orthorhombic LiSr2Si3 [Fddd] by r2SCAN => mean atomic volume 24 A^3/atom
orthorhombic La3Ni [Cmcm], no spin by r2SCAN => mean atomic volume 30 A^3/atom
orthorhombic BaTa2O6 [Pbam], hydrogen in an interstitial position (H_i) by derived from HSE06, and from the study of a defect (r2SCAN, against HSE06's band edges) => ΔE_f(H⁺) for E_F at the donor level of hydrogen 1.79 eV
monoclinic ThZrBi [C2/m] by r2SCAN+rVV10 => density 10.24 g cm⁻³, E_compound − E_competing phases 117 meV per atom, cohesive energy of the solid 5.38 eV/atom, DOS(E_F) 0.76 per eV per atom
rhombohedral MgSiN2 [R-3m], fluorine in an interstitial position (F_i) by r2SCAN, against HSE06's band edges => E_C − E_D 3.67 eV, acceptor ionization energy 2.75 eV, depth of the deepest CTL from the closest band edge 2.75 eV
tetragonal CuGa3P2Se2 [P-4m2] by r2SCAN => formation energy -0.5 eV/atom
monoclinic Ni3(Se2O7)(SeO4)2 [C2/c] by r2SCAN+U+rVV10 => calculated energy band gap 3.0 eV
RbCa2Cl5 [C2/m], (001) surface by r2SCAN+rVV10 => valence band maximum below the vacuum level 6.9 eV